Simulation summary

DFT-LDA run on InHg2CuSe4 (Cm) (remark: doubtful: it includes the strain energy of another functional's geometry) finished: E_form = -0.24 eV/atom
vdW-DF2 run on SnRh6Hf (P4/mmm) (remark: doubtful: it includes the strain energy of another functional's geometry) finished: E_form = -0.26 eV/atom
DFT (PBEsol) run on Al3NiSc2 (R-3m) finished: E_form = -0.57 eV/atom
mBEEF run on NbHfO4 (P-42_1m) finished: E_form = -3.20 eV/atom
TM run on Sn3Al5 (P4/mmm) finished: E_form = 0.10 eV/atom
PET-OMat-S (machine-learned potential) run on Al3In4NSb6 (R3m) finished: E_form = 0.04 eV/atom
DFT (PBEsol) run on Ni2PtCo2Mn3 (Fmm2) (remark: doubtful) finished: E_form = -0.03 eV/atom
DFT (PBEsol) run on Hg3Cd2S2Te3 (Imm2) finished: E_form = -0.14 eV/atom
rVV10 run on Ge2Sn2Se3Te (Amm2) finished: E_form = -0.26 eV/atom
MACE-MPA-0 (machine-learned potential) run on ZnSn2Pb3Te6 (C2/m) finished: E_form = -0.33 eV/atom
vdW-DF2 run on FeYSr2O6 (Fm-3m) finished: E_form = -2.84 eV/atom
DFT (PBEsol) run on Ni2Rh3Ba (P6/mmm) finished: E_form = 0.03 eV/atom
MS-PBEl run on Cu6Co3TiZr2 (Cmcm) (remark: doubtful: it includes the strain energy of another functional's geometry) finished: E_form = -0.15 eV/atom
SevenNet-l3i5 (machine-learned potential) run on Ni2KS2 (I4/mmm) finished: E_form = -0.63 eV/atom
HSE06 hybrid DFT run on Bi3Zn4Cs (P4/mmm) (remark: doubtful: it includes the strain energy of another functional's geometry) finished: E_form = -0.11 eV/atom
HSE06 hybrid DFT run on ZnHfO3 (R-3) (remark: doubtful: it includes the strain energy of another functional's geometry) finished: E_form = -2.77 eV/atom